DFT results

Calculations on the surface reaction cyclo[CH(SiCl3)CHCHCHCH]* → (C5H5)* + SiCl3* over the Co/Si-terminated (110) plane of CoSi2 with r2SCAN+rVV10//rev-vdW-DF2 (remark: the same calculation in rev-vdW-DF2 missed its lab check) yield a transition-state energy relative to the adsorbed reactant of 1.98 eV and a transition-state level on the energy profile, with the gas-phase reactant as zero of 0.18 eV. Calculations on substitutional N at the O site in low-density amorphous InGaZnO4 (ρ = 5.53 g/cm³) (O site originally coordinated by Ga (1.86 Å), Zn (1.96 Å) and In (2.11 Å), EF at the CBM, referenced to ½N2 and ½O2) with r2SCAN (remark: a learned potential made the glass; not checked against measurements, and a related check on crystals missed; a single hole may be bound too weakly; one site in one model) yield a ΔEf (charge 0) of 4.42 eV. Calculations on Y-doped antipolar o-Hf0.5Zr0.5O2 (Pbca), Y on 6.25% of cation sites, 1.56% compensating and 1.56% uncompensated V_O as fractions of O sites (cell and ions relaxed to zero stress, single Hf15Zr15Y2O62 SQS cell) with HSE06 on r2SCAN+rVV10 geometries (remark: not checked against measurements) yield a highest occupied level relative to that of the polar Pca2_1 phase, aligned at the anions of -0.02 eV and a CBM position referenced to the CBM of the polar Pca21 phase, using anion alignment of -0.04 eV. Calculations on V_Ni in Ni2Si (Pnma, #62) (Ni 4c site with nearest-neighbor Si at 2.32 Å) with r2SCAN + dilute-defect thermodynamics (remark: not checked against measurements) yield an effective energy of formation of the defect at low temperature, stoichiometric crystal of 0.90 eV. Calculations on Hf on Al's site paired with interstitial Al in Al3Hf (I4/mmm) (lowest such form found, D022 structure) with r2SCAN + dilute-defect thermodynamics (remark: not checked against measurements) yield an apparent defect formation energy at 300 °C, stoichiometric composition of 1.93 eV, an effective formation energy at 300 °C with 0.2 at.% excess Al of 3.67 eV and an effective formation energy at 300 °C with 0.2 at.% excess Hf of 1.21 eV. Calculations on P_O in alpha-quartz SiO2 (P3221, #154) (spin magnetic moments of 0 and 1 μB in charge states +3 and +2, respectively) with HISS (remark: it has rearranged away from the named sites; one charge is never the lowest (negative U); a lower electronic state was found; an unsure charge correction; one vibration describes it poorly; such values missed their lab check) yield a dimensionless Huang–Rhys coupling constant S for the defect relaxing in charge state +3 from its charge +2 geometry of 43, an effective phonon energy at charge +3, +3/+2 configuration coordinate of 45 meV, a dimensionless Huang–Rhys coupling constant S for the defect relaxing in charge state +2 from its charge +3 geometry of 120, an effective phonon energy at charge +2, +3/+2 configuration coordinate of 21 meV and an emission FWHM at 0 K for electron capture in charge state +3 of 0.60 eV. Calculations on the reaction Ga (adatom) + In (top layer) → Ga (top layer) + In (adatom) (an adatom's exchange into the top layer) on clean InAs (110) (surface supercell of 1.57 nm²) with transition-state theory on rev-vdW-DF2//r2SCAN+rVV10 (remark: not checked against measurements) yield a log10 k (k in s⁻¹) at 400 °C of 6.0, a log10 k (k in s⁻¹) at 550 °C of 7.1 and a log10 k (k in s⁻¹) at 700 °C of 8.0. Calculations on the reaction N-H* + HfI4 → N-HfI3* + HI on NH2/NH-terminated amorphous Si3N4 (4.3 NH2/nm², 4.3 NH/nm²) (supercell area of 1.16 nm²) with HSE06-D3(BJ)//r2SCAN+rVV10 (remark: r2SCAN+rVV10 missed its lab check on barriers; includes a surface proton's move; its edge-sharing tetrahedra may be unusually reactive; one patch of a glass that a learned potential made; the slab has a lower form) yield an activation barrier from the adsorbed state of 1.09 eV. Calculations on Zn on Al's site in InAl7N8 (Cm) (an ordered alloy, on the 4b site with 4 N neighbours at a mean 1.90 Å, with chemical potentials relative to the elements of -0.03 eV for Zn and -3.06 eV for Al) with r2SCAN with HSE06 band edges + a polaron self-interaction correction (remark: not checked against measurements) yield a formation energy (charge 0, Fermi level at VBM) of 1.52 eV. With scalar-relativistic r2SCAN, we obtain for the scandium–krypton neutral-atom pair in isolation (ΔE = E_pair − ΣE_atom, lowest electronic state identified) (remark: not checked against measurements) an interaction energy at a separation of 2 Å of 3.528 eV, an interaction energy at a separation of 2.2 Å of 1.731 eV, an interaction energy at a separation of 2.4 Å of 0.905 eV, an interaction energy at a separation of 2.6 Å of 0.496 eV, an interaction energy at a separation of 2.8 Å of 0.292 eV and an interaction energy at a separation of 3 Å of 0.182 eV. With r2SCAN + Kubo-Greenwood on PBEsol geometries, we obtain for randomly placed Al vacancies in Al8Mo3 (C2/m) (6.1 per 100 lattice sites, or 8% of the Al sites, atoms at rest, averaged over directions) (remark: not checked against measurements; unreliable and perhaps mostly an artifact, as the method gives even the perfect crystal a sizable resistivity; the host has few or slow carriers, so it may be off severalfold) a residual resistivity ρ0 of 1020 micro-ohm cm and a ρ_res/c (c = defect concentration) of 170 μΩ cm per % of sites. Calculations on one Ir adatom on 4% biaxially tensile-strained free-standing monolayer 1H-MoS2 with two S vacancies, one on each face, as near as they can be with rev-vdW-DF2 on r2SCAN+rVV10 geometries (remark: the same calculation in r2SCAN+rVV10 missed its lab check) yield a depth of the deepest binding site below the free-atom energy (positive if bound) of 7.01 eV, a penetration transition-state energy vs. free atom of -6.62 eV, a lowest-energy-site energy with respect to an adatom on the pristine monolayer of -3.28 eV and a saddle-point energy for permeation through the sheet, relative to an adatom on the pristine sheet of -2.89 eV. With B3LYP-D4/C-PCM, we obtain for the intermediate in the aqueous cleavage of the Si-C bond of SiF3-CH3 (a cluster model of a low-k organosilicate) by HF (1 further explicit water, etchant at 1 mol/L, associative path; at this point: adduct) a Si-C bond distance (bond to the leaving group) of 1.853 Å. With r2SCAN+rVV10//rev-vdW-DF2, we obtain for the reaction Mo(N(CH3)2)3(NH)* → Mo(N(CH3)2)3* + NH* on Mo/N-terminated β-Mo2N(001) (remark: this method puts whole depositions too far uphill) a ΔE_rxn (species adsorbed separately) of -0.06 eV. With LDA on r2SCAN geometries, we obtain for the coherent twin boundary on (111) in InP (F-43m, #216) (rotation twin, hole density of 2×10²⁰ /cm³ in the valence band) (remark: not checked against measurements) a fault energy per unit area of 10.5 mJ/m². Calculations on the reaction Ru(EtCp)(dmpd)* → Ru(CH3C(CH)CHC(CH2)CH3)(EtCp)* + H* on Ru(0001) precovered with 7.5 NH per nm² (1.59 nm² cell, dmpd: 2,4-dimethylpentadienyl) with optB88-vdW//rev-vdW-DF2 (remark: the same calculation in rev-vdW-DF2 missed its lab check on clean surfaces' barriers; it binds differently on the clean surface) yield an ETS(covered) − ETS(clean), both relative to the gas phase of 0.76 eV.